First-principles data

Cs2NbBr2I4 (space group No. 12) by GGA-PBEsol → V/N 39 Å^3/atom